Computed values

Q: What does DFT-PBEsol give for W3Ir (space group Pm-3n)?
A: The formation energy from the elements is -0.02 eV per atom.

Task: estimate the DFT-HSE06 result for Au5AgSi (space group P4/mmm) (remark: doubtful: it includes the strain energy of another functional's geometry).
Answer: formation energy from the elements -0.02 eV per atom

Task: estimate the DFT-r2SCAN result for ordered In<sub>0.75</sub>Al<sub>0.25</sub>As<sub>0.25</sub>Sb<sub>0.75</sub> (space group No. 160).
Answer: formation energy from the elements -0.27 eV per atom

Task: estimate the r²SCAN+SOC result for Al2B3P4As (space group R3m).
Answer: formation energy from the elements -0.28 eV per atom